{"compound": "Y3Ni4B4C3", "space_group": "I4/mmm", "system": "(101) surface, ending in half a plane of Y over Ni, B, C and Y", "method": "DFT-r2SCAN", "WF [eV]": 3.2}